DFT results

monoclinic W₄Ti (C2/m), uniaxial [010] strain of -1.5% | PBE | density of states within about 0.2 eV of the Fermi level: 0.624 states/eV per atom | energy relative to the unstrained cell: 3.270 meV/atom | uniaxial stress, positive in tension: -4.283 GPa
cubic PdPtSi (F4̄3m) | LDA | density of states within about 0.2 eV of the Fermi level: 0.444 states/eV per atom | mean Fermi velocity: 6.399 10⁵ m/s
orthorhombic Sn₂Ag₃Au₃ (Pmm2) | MS2 | density of states within about 0.2 eV of the Fermi level: 0.311 states/eV per atom
orthorhombic GaCsOTe (Pmm2) | PBEsol | density of states within about 0.2 eV of the Fermi level: 0.188 states/eV per atom | mean Fermi velocity: 9.106 10⁵ m/s
tetragonal Al₂Co₄NbTi (P4/mmm) | revTPSS | density of states within about 0.2 eV of the Fermi level: 0.410 states/eV per atom | spin polarisation near the Fermi level: 99.93 % | largest spin moment on one atom: 0.864 μB
tetragonal Nb₂Se₅ (I4/mmm) | PBE | density of states within about 0.2 eV of the Fermi level: 0.546 states/eV per atom
monoclinic WNbZr₂C₄ (C2/m), uniaxial [100] strain of +2.4% | PBE | density of states within about 0.2 eV of the Fermi level: 0.312 states/eV per atom
B2 YZn (Pm-3m) | RPBE (remark: doubtful) | density of states within about 0.2 eV of the Fermi level: 1.106 states/eV per atom | mean Fermi velocity: 3.212 10⁵ m/s
orthorhombic Ti₂TaZrSi₄ (Pmm2), under an applied pressure of 6 GPa | revTPSS | density of states within about 0.2 eV of the Fermi level: 0.511 states/eV per atom
Ga2B3N4P (R3m) | PBE+D3(BJ) | density of states within about 0.2 eV of the Fermi level: 0.147 states/eV per atom
rhombohedral Cu₅Ir (R3̄m) | LDA | density of states within about 0.2 eV of the Fermi level: 0.631 states/eV per atom
tetragonal GaNaSeTe (P4mm) | SCAN | density of states within about 0.2 eV of the Fermi level: 0.321 states/eV per atom | mean Fermi velocity: 8.042 10⁵ m/s
Al3Ti2 (R-3m) | PBEsol (remark: doubtful) | density of states within about 0.2 eV of the Fermi level: 0.737 states/eV per atom
monoclinic CoTiTe₄ (P2/m) | PBEsol | density of states within about 0.2 eV of the Fermi level: 0.528 states/eV per atom
rhombohedral Ni₄GeSi₃ (R3), ε_biax = -1% in the (0001) plane | AM05 | density of states within about 0.2 eV of the Fermi level: 0.374 states/eV per atom
orthorhombic Co₅RuTaNb (Pmm2) | r²SCAN | density of states within about 0.2 eV of the Fermi level: 0.796 states/eV per atom
α-nickel(II) sulfide, uniaxial [11̄00] strain of +1.5% | LDA | density of states within about 0.2 eV of the Fermi level: 0.650 states/eV per atom | mean Fermi velocity: 3.355 10⁵ m/s | energy relative to the unstrained cell: 0.867 meV/atom | uniaxial stress, positive in tension: 1.434 GPa
hexagonal GaLi₂ (P6₃/mmc), at the lattice parameters of Ti₂Ga | LDA | density of states within about 0.2 eV of the Fermi level: 0.351 states/eV per atom
rhombohedral Nb₄HfC₅ (R3̄m), ε_biax = -1.2% in the (0001) plane | vdW-DF-C09 (remark: doubtful) | density of states within about 0.2 eV of the Fermi level: 0.274 states/eV per atom
fcc tin, uniaxial [111] strain of -2.4% | r²SCAN | density of states within about 0.2 eV of the Fermi level: 0.495 states/eV per atom | mean Fermi velocity: 15.97 10⁵ m/s
hexagonal ReSnS₄ (P6̄m2) | optB88-vdW | density of states within about 0.2 eV of the Fermi level: 0.370 states/eV per atom
Na (Im-3m), at 6 GPa | WC | density of states within about 0.2 eV of the Fermi level: 0.377 states/eV per atom | mean Fermi velocity: 11.55 10⁵ m/s | Drude plasma energy (mean over directions): 7.048 eV | resistivity times mean free path, ρλ (mean over directions): 11.08 10⁻¹⁶ Ω m² [expt.: Na (bcc, Im-3m) at ambient pressure: plasma energy = 5.71 eV (optical)]
gallium-II (I4̄3d), uniaxial [111] strain of -0.8% | r²SCAN | density of states within about 0.2 eV of the Fermi level: 0.370 states/eV per atom | energy relative to the unstrained cell: -0.300 meV/atom | uniaxial stress, positive in tension: -0.133 GPa
cubic HoAs (holmium arsenide) (Fm3̄m) | LDA (remark: not the ground state) | density of states within about 0.2 eV of the Fermi level: 7.104 states/eV per atom | mean Fermi velocity: 0.342 10⁵ m/s | spin polarisation near the Fermi level: -98.24 % | largest spin moment on one atom: 3.849 μB
AuSn3 (Fm-3m) | PBEsol | density of states within about 0.2 eV of the Fermi level: 0.457 states/eV per atom
orthorhombic VTa₂Si₆ (C222), ε_biax = +3% in the (001) plane | PBE | density of states within about 0.2 eV of the Fermi level: 0.391 states/eV per atom | energy relative to the unstrained cell: 28.96 meV/atom | mean in-plane stress, positive in tension: 10.31 GPa
hexagonal ZrNbN₂ (P6̄m2) | r²SCAN | density of states within about 0.2 eV of the Fermi level: 0.385 states/eV per atom | mean Fermi velocity: 4.157 10⁵ m/s
orthorhombic VBiSe₄ (Cmmm) | PW91 | density of states within about 0.2 eV of the Fermi level: 0.739 states/eV per atom | spin polarisation near the Fermi level: 38.60 % | largest spin moment on one atom: 0.993 μB
cubic NbW (Pm3̄m), under an applied pressure of 16 GPa | PBE | density of states within about 0.2 eV of the Fermi level: 0.529 states/eV per atom | mean Fermi velocity: 8.939 10⁵ m/s
trigonal In₃NPAs (P3m1) | r²SCAN | density of states within about 0.2 eV of the Fermi level: 0.099 states/eV per atom
tetragonal Zr₂CN (P4/mmm) | r²SCAN | density of states within about 0.2 eV of the Fermi level: 0.238 states/eV per atom | mean Fermi velocity: 8.517 10⁵ m/s
Ce2RuFeSi2 (P-4m2) | PBEsol (remark: doubtful) | density of states within about 0.2 eV of the Fermi level: 1.494 states/eV per atom | spin polarisation near the Fermi level: 39.13 %